Simulation summary

a (100)-oriented YIrPtSi$_{2}$ surface (P4/nmm) (10.2-Å-thick slab) was studied in PET-MAD-S 1.6 (machine-learned potential), where its E$_{surf}$ equals 1.80 J m⁻².